With LDA, we obtain for zinc blende Al0.67Sc0.33N with C on 4.17% of the anion sites and O on 4.17% of the anion sites (no applied stress, one SQS realization with cell contents Al₃₂Sc₁₆C₂N₄₄O₂) (remark: not checked against measurements) an energy above the wurtzite phase of 122.3 meV per formula unit.

Calculations on sphalerite-structure AlN:Y (16.7 at.% of cations) (no applied stress, one SQS realization with cell contents Al₄₀Y₈N₄₈) with GGA-PBEsol (remark: not checked against measurements) yield an energy above the wurtzite phase of 125.3 meV per formula unit.